According to r²SCAN, orthorhombic SrLa3MgAlO8 (space group Amm2) has a ΔHf of -3.46 eV/atom.